Calculated properties

ZrRhP (Pnma) was studied in r2SCAN meta-GGA, where its root-mean-square displacement of Zr along one axis at 298 K equals 0.059 Å, its root-mean-square displacement of Rh along one axis at 298 K equals 0.064 Å and its root-mean-square displacement of P along one axis at 298 K equals 0.063 Å.

Within r2SCAN meta-GGA, kesterite CZTS (remark: signs depend on the cell's orientation) is found to have an e14 of -0.17 C/m2, an e15 of -0.04 C/m2, an e31 of -0.03 C/m2 and an e36 of -0.21 C/m2.

Positive charge carriers (holes) in Cd₂ZnS₃ (Imm2, No. 44) was studied in HSE06 with spin–orbit coupling, where its (S²σ/τ)_max at room temperature equals 15 ×10¹⁰ W/(m K² s), its (S²σ/τ)_max at T = 600 K equals 44 ×10¹⁰ W/(m K² s) and its (S²σ/τ)_max at T = 900 K equals 76 ×10¹⁰ W/(m K² s).

Within r2SCAN+U and HSE06, calcite-type iron borate is found to have a highest polar LO phonon frequency of 1377 cm^-1.

KHoS2 (R-3m) was studied in HSE06 hybrid DFT, where its electronic contribution to the dielectric constant equals 4.36, its refractive index equals 2.09, its n_max − n_min equals 0.230, its sub-bandgap reflectance equals 0.124 and its electronic polarizability α_e equals 12.7 Å³ per formula unit.

Within HSE06 with spin–orbit coupling, CB electrons in AlRhF₆ (R3̄, No. 148) is found to have a (S²σ/τ)_max at room temperature of 18 ×10¹⁰ W/(m K² s), a (S²σ/τ)_max at T = 600 K of 22 ×10¹⁰ W/(m K² s) and a (S²σ/τ)_max at T = 900 K of 19 ×10¹⁰ W/(m K² s).

Ba2PN3 (P-1) (at 600 K) was studied in r2SCAN meta-GGA, where its frequency ω at which the normalized cumulative κ_L of 100 nm grains reaches 50% equals 55 cm^-1 and its frequency ω at which the normalized cumulative κ_L of 100 nm grains reaches 90% equals 726 cm^-1.

Within HSE06 with spin–orbit coupling, positive charge carriers (holes) in trirutile lithium hexafluorogermanate is found to have a thermopower S with 1e+18 carriers/cm³ at 600 K of 755 μV K⁻¹, a thermopower S with 1e+19 carriers/cm³ at 600 K of 557 μV K⁻¹, a thermopower S with 1e+20 carriers/cm³ at 600 K of 360 μV K⁻¹ and a thermopower S with 1e+21 carriers/cm³ at 600 K of 177 μV K⁻¹.

Al8SbAs7 (F-43m) was studied in r2SCAN meta-GGA, where its (∂E_g/∂T)_V at room temperature equals -0.37 meV/K, its explicit (electron-phonon) part of the zero-point shift of E_g equals -76 meV and its explicit electron-phonon contribution to the E_g shift at room temperature (zero-point plus thermal) equals -152 meV.

CB electrons in ordered In₀.₇₅Al₀.₂₅P (P4̄3m, No. 215) was studied in HSE06 with spin–orbit coupling, where its thermopower S with 1e+18 carriers/cm³ at 600 K equals -336 μV K⁻¹, its thermopower S with 1e+19 carriers/cm³ at 600 K equals -158 μV K⁻¹ and its thermopower S with 1e+20 carriers/cm³ at 600 K equals -87 μV K⁻¹.

Within HSE06 with spin–orbit coupling, ScSiTe₃ (P3̄1m, No. 162) is found to have a 600 K intrinsic carrier concentration of 5.9e+15 cm^-3 and a 900 K intrinsic carrier concentration of 2.9e+17 cm^-3.

Positive charge carriers (holes) in BaAu₂F₈ (I4̄, No. 82) was studied in r2SCAN with spin–orbit coupling (remark: The holes are so heavy that they may hop rather than move in bands, which the calculation assumes), where its thermopower S with 1e+18 carriers/cm³ at 600 K equals 830 μV K⁻¹, its thermopower S with 1e+19 carriers/cm³ at 600 K equals 632 μV K⁻¹, its thermopower S with 1e+20 carriers/cm³ at 600 K equals 433 μV K⁻¹ and its thermopower S with 1e+21 carriers/cm³ at 600 K equals 233 μV K⁻¹.

NaYP2O7 (P21) was studied in r2SCAN meta-GGA, where its root-mean-square displacement of Na along one axis at 298 K equals 0.136 Å, its root-mean-square displacement of Y along one axis at 298 K equals 0.091 Å, its root-mean-square displacement of P along one axis at 298 K equals 0.089 Å and its root-mean-square displacement of O along one axis at 298 K equals 0.122 Å.

nickel phosphorus triselenide (NiPSe₃) (C2/m, No. 12) (at 300 K) was studied in r2SCAN+rVV10, where its frequency ω at which the normalized cumulative κ_L reaches 50% equals 48 cm^-1 and its frequency ω at which the normalized cumulative κ_L reaches 90% equals 98 cm^-1.

Ti₇NbN₈ (Fm3̄m, No. 225) was studied in r2SCAN meta-GGA, where its average second-order on-site IFC of Ti atoms equals 177 N/m, its average second-order on-site IFC of Nb atoms equals 238 N/m and its average second-order on-site IFC of N atoms equals 234 N/m.

Within HSE06 with spin–orbit coupling, ordered Sr₀.₅Ca₀.₅As (P6̄2m, No. 189) is found to have an intrinsic σ/τ at room temperature of 5.5e-05 ×10¹⁸ per Ω m s, an intrinsic σ/τ at 600 K of 0.041 ×10¹⁸ per Ω m s and an intrinsic σ/τ at 900 K of 0.47 ×10¹⁸ per Ω m s.